DFT results

We ran r2SCAN on a Nb$_{2}$O$_{5}$(001) slab (P1, No. 1) (3 O termination above O, 3 O and 4 Nb) and found that its mean surface energy is 0.60 J/m², its filled surface states above valence top is 0.15 eV and its mean tensile surface stress averaged over directions is 2.7 N/m.
We ran r2SCAN+rVV10 with HSE06 band edges on lanthanum on the barium site in Ba$_{2}$BiInS$_{5}$ (Cmc2$_{1}$, No. 36) (Wyck. 4a, frac. coords. 0 0.13 0.37) and found that its transition level above valence band (+1/0) is 2.27 eV and its transition level below conduction band (+1/0) is 0.01 eV.
When Mg on Cu's site in Cu3SbSe3 (Pnma) (site 8d at 0.1 0.05 0.23, in the growth that favours it most) is calculated with r2SCAN with HSE06 band edges, the formation energy with Fermi level at valence band top (charge +1) is 0.33 eV and the formation energy with Fermi level at valence band top (charge -1) is 2.62 eV.
We ran r2SCAN+U on a random solid solution of SrV$_{0.5}$Nb$_{0.5}$O$_{3}$ (Pm$\bar{3}$m, No. 221) and found that its mean nearest neighbour distances (V–O) is 2.01 Å and its mean nearest neighbour distances (Nb–O) is 1.99 Å.
When silicon on the hafnium site neighboring silicon on the hafnium site in monoclinic HfO$_{2}$ is calculated with r2SCAN (remark: some electrons of Si_Hf–Si_Hf(-4) may be the host's own; Si_Hf–Si_Hf(-4) may not be converged), the metastable transition level above valence band (-3/-4) is 4.61 eV.
We ran r2SCAN on a TaNb$_{2}$Ir(101) slab (P4$_{2}$/mmc, No. 131) (a half layer of Nb termination above TaNb) and found that its outer atoms move out from slab middle (Nb) is -0.26 Å.
We ran HSE06 on a quadruple perovskite CaCu$_{3}$Mn$_{4}$O$_{12}$(310) slab (Im$\bar{3}$, No. 204) (O termination above 2 Mn (out of Cu$_{2}$Mn$_{2}$) and O, from the bulk band edges) and found that its ionization energy is 6.64 eV.
We ran RPA+ on r2SCAN's orbitals on platinum interstitial migration in ordered zinc-blende InGaAs$_{2}$ (charge state +1, unpaired electrons: 1) (remark: The search reached its limit of time before it had tried every likely hop, so a lower path is likelier than usual; r2SCAN's gap at that k-point is only 0.34 eV in one structure, and the RPA is unsure at small gaps; The program warned of lost_moment) and found that its migration barrier (at least along [1 -1 0]) is 0.68 eV.
When the (101) surface of MoP (I41md) (ending in half a plane of P over Mo and, on the other side, ending in half a plane of P over P and Mo) is calculated with r2SCAN, the mean surface energy is 2.31 J/m² and the mean tensile surface stress averaged over directions is 2.2 N/m.
When a hydrogen interstitial defect neighboring the germanium vacancy in hexagonal GeO$_{2}$ is calculated with HSE06 (remark: v_Ge–H_i(-3) may not be converged; v_Ge–H_i can rearrange into a lower defect), the transition level above valence band (-1/-3) is 4.16 eV and the transition level below conduction band (-1/-3) is 1.31 eV.
When Co on Si's site in Si2ON2 (Cmc21) is calculated with r2SCAN with HSE06 band edges, the emission width at 300 K (hole capture at charge -2) is 0.64 eV.
When a Cs$_{2}$WS$_{4}$(101) slab (Pnma, No. 62) (Cs termination above 2 S and S, from the bulk band edges) is calculated with HSE06, the electron affinity is 2.56 eV.
When a WMo$_{2}$(001) slab (Fmmm, No. 69) (Mo termination above W) is calculated with r2SCAN, the outer atoms move out from slab middle (Mo) is -0.09 Å.
When the (010) surface of YNbO2(SeO3)2 (Cmce) (ending in half a plane of O over O, from the bulk band edges) is calculated with HSE06, the electron affinity is 4.02 eV.
When the oxygen vacancy in rock-salt BaO is calculated with DD-RSH-CAM (remark: further charges may be stable), the transition level above valence band (+2/+1) is 3.02 eV and the transition level below conduction band (+2/+1) is 1.56 eV.
When an Y$_{2}$CuGe$_{6}$(011) slab (Amm2, No. 38) (Ge termination above Ge and Cu and, on the other side, Ge termination above Y, Ge and Ge) is calculated with r2SCAN, the mean surface energy is 0.86 J/m² and the mean tensile surface stress averaged over directions is 1.1 N/m.
When praseodymium on the sodium site in Na$_{2}$Te$_{2}$O$_{5}$ (C2/c, No. 15) (8f site at (0.17, 0.01, 0.71), most favorable growth conditions for the defect) is calculated with r2SCAN with HSE06 band edges (remark: further charges may be stable), the formation energy with Fermi level in mid gap is 1.89 eV.
When a TiFePt$_{2}$(101) slab (I4/mmm, No. 139) (Ti termination above Pt and, on the other side, Pt termination above Fe) is calculated with r2SCAN, the mean surface energy is 2.53 J/m² and the mean tensile surface stress averaged over directions is 2.2 N/m.
We ran r2SCAN+rVV10 on a self-trapped hole polaron in LaAs$_{2}$ (P2$_{1}$/c, No. 14) (remark: no self-trapped carrier was found) and found that its trapping energy is 0.00 eV.
We ran r2SCAN with HSE06 band edges on the aluminum vacancy in monoclinic Y$_{4}$Al$_{2}$O$_{9}$ (Wyckoff position 4e at (0.22, 0.18, 0.63)) (remark: further charges may be stable) and found that its zero phonon line (electron capture at charge 0) is 3.54 eV, its relaxation energy (electron capture at charge 0) is 1.86 eV, its mean phonon energy (electron capture at charge 0) is 75 meV, its classical barrier to nonradiative capture (electron capture at charge 0) is 0.38 eV, its emission peak if radiative (electron capture at charge 0) is 1.68 eV and its emission width at 300 K (electron capture at charge 0) is 0.93 eV.
We ran r2SCAN with HSE06 band edges on carbon on the nitrogen site in InGa$_{2}$N$_{3}$ (Cmc2$_{1}$, No. 36) (Wyck. 4a, frac. coords. 0 0.19 0.59) and found that its transition level above valence band (0/-1) is 0.99 eV and its transition level below conduction band (0/-1) is 1.17 eV.
When SrCa(CO$_{3}$)$_{2}$ (Pmc2$_{1}$, No. 26) is calculated with r2SCAN with HSE06 band edges (remark: only lower bounds), the n type limit below conduction band is 2.01 eV.
We ran r2SCAN+rVV10 with HSE06 band edges on interstitial barium in BaB$_{2}$Se$_{4}$ (Cccm, No. 66) (in the growth limit that most favours this defect) (remark: further charges may be stable) and found that its formation energy with Fermi level at valence band top (charge +2) is 1.06 eV and its formation energy with Fermi level at valence band top (charge +1) is 2.66 eV.
When phosphorus on the sulfur site in SrS$_{2}$ (I4/mcm, No. 140) is calculated with r2SCAN with HSE06 band edges (remark: further charges may be stable), the unpaired electrons (charge 0) is 1 and the unpaired electrons (charge -1) is 0.00.